Computed values

orthorhombic Ga₂AlP₂Bi (Imm2, #44) / r2SCAN / cell volume per atom: 23.6 Å3/atom